DFT results

According to GGA-PBEsol, BeZnTe2 (space group P-4m2) (remark: without LO-TO splitting) has an ω_max(Γ) of 470 cm^-1. According to GGA-PBEsol, W3Ni2 (space group C2/m) has a DOS within ~0.2 eV of EF of 0.508 states/eV per atom, an isotropic shear modulus μ (Hill approximation) of 112.3 GPa, an E_VRH of 298.4 GPa, a Poisson's ratio (Hill) of 0.329, an aggregate compressional wave velocity VP of 5.178 km/s and a S-wave velocity of the polycrystalline material of 2.615 km/s. At the DD-r2SCANH level, LaPbO2Cl (space group I4mm) shows a calculated bandgap energy of 4.93 eV. At the WC level, RhSn2 (space group Fm-3m) (+2% (001) biaxial strain) shows a DOS within ~0.2 eV of EF of 0.404 states/eV per atom, an average Fermi velocity of 7.944 10⁵ m/s, a total energy per atom referenced to zero strain of 7.986 meV/atom and an average in-plane stress (σxx + σyy)/2 (tensile > 0) of 3.027 GPa. According to LDA, Sn2BiSbTe5 (space group R3m) has an E_f of -0.18 eV/atom. According to HSE06+D3(BJ), rubidium hexachlorozirconate (Rb2ZrCl6) (space group R-3) ((11-20)-plane biaxial strain: +3.6%, cell clamped out of plane) (remark: doubtful: a control may not isolate what it is meant to, or may not be quite as described; without LO-TO splitting) has an ω_max(Γ) of 331 cm^-1. At the vdW-DF3-opt2 level, RbKI2O6 (space group Pm) shows a me* of 0.43 m₀. At the PET-OMAD-S (machine-learned potential) level, YZrF6 (space group Fm-3m) (uniaxial strain ε = +0.5% along [110]) shows an average volume per atom of 19.5 Å^3/atom. At the r2SCAN+SOC level, Au2CaSnS3Te (space group Cm) (remark: doubtful) shows a mh* (harmonic average over directions) of 0.662 m₀. At the HSE level, Mg2AgInS4 (space group Cm) shows a calculated min. direct gap of 1.761 eV. According to r²SCAN, Sc6P3TeSe2 (space group C2/m) has a DOS within ~0.4 eV of EF of 0.404 states/eV per atom. At the PET-OMAD-S (machine-learned potential) level, Ba2LaNbO6 (space group I4/m) ([100] axis strained by +1.6%, remaining dimensions unchanged) shows a total energy per atom referenced to zero strain of 1.694 meV/atom and a σ_uniaxial (tensile > 0) of 2.128 GPa. At the LDA level, 2H-SnS2 (space group P-3m1) shows an average volume per atom of 21.7 Å^3/atom. According to LDA, Cs2Na2OAt2 (space group I4/mmm) has a calculated bandgap energy of 1.04 eV. At the HSE level, BaIn2Ga2 (space group I4/mmm) shows a DOS within ~0.2 eV of EF of 0.216 states/eV per atom. At the PET-MAD-S 1.6 (machine-learned potential) level, AlB4N5 (space group I-4m2) shows an average volume per atom of 6.7 Å^3/atom.